Calculations on BaSrO₂ (Pmma) ((1+1) SL) with DFT-r2SCAN yield a density of 5.652 g/cm³, a mean distance to the nearest neighbour of 2.664 Å, a lattice constant a of 6.435 Å, a lattice constant b of 3.682 Å, a lattice constant c of 6.373 Å and a mean distance from Ba to its 6 nearest neighbours of 2.665 Å. With MS2, we obtain for VCo₃Al₂ (P4/mmm) a density of states within about 0.2 eV of the Fermi level of 0.498 states/eV per atom, a spin polarisation near the Fermi level of 69.42 % and a largest spin moment on one atom of 1.027 μB. With PET-OMat-S (machine-learned potential), we obtain for WMoRu₂ (P4/mmm) an elastic constant C44 of 145.8 GPa, a Poisson's ratio (Hill average) of 0.320, a longitudinal speed of sound in a polycrystal of 5.627 km/s, a transverse speed of sound in a polycrystal of 2.896 km/s and an elastic Debye temperature of 392.2 K. Calculations on BaZrN₂ (P4/nmm) with BLYP (remark: doubtful) yield a mean electronic relative permittivity of 7.223 and a long-wavelength refractive index (mean over directions) of 2.688. Calculations on Zr₂N₂Te (P6₃/mmc) (biaxially strained by +1% in the (0001) plane) with DFT-HSE06 yield a lowest optical phonon at the zone centre (negative if imaginary) of 69.30 cm⁻¹. Calculations on Pb₅SSe₃Te (R3m) with DFT-PBEsol (remark: without LO-TO splitting) yield a top optical phonon of 198 cm⁻¹. With DFT (LDA), we obtain for Ba3Ga2O6 (I4/mmm) an energy of formation of -2.65 eV per atom. Calculations on Mg₂Si (Fm3̄m) (biaxially strained by +3% in the (110) plane) with DFT-PBEsol yield an energy relative to the unstrained cell of 14.57 meV/atom and a mean in-plane stress, positive in tension of 3.471 GPa. With DFT-r2SCAN, we obtain for In2SeMoO8 (Cmmm) a volume of 12.1 Å³ per atom. Calculations on TiWSi₂ (Pmn2₁) with DFT-HSE06 (remark: doubtful: the average over energy may be far from the value at the Fermi level itself, and can even change the other way) yield a density of states within about 0.2 eV of the Fermi level of 0.234 states/eV per atom. With r²SCAN+D3(BJ), we obtain for BiSbS2F2 (Pmn21) a lowest optical phonon at the zone centre (negative if imaginary) of -116.5 cm⁻¹. Calculations on Ta₂GaGe (R3m) with DFT-PBEsol yield a volume of 16.5 Å³ per atom.